Simulation summary

- Al3As2In3PSb3 (Cm, #8), under 1 GPa: mBJ theoretical lowest direct band-gap energy E_dir 0.676 eV
- titanium(IV) oxide (P4_2/mnm, #136), same cell size and shape as GeO2: HSEsol theoretical lowest direct band-gap energy E_dir 3.433 eV [experimental value: unstrained TiO2 (rutile, P42/mnm): smallest direct gap = 3.2 eV]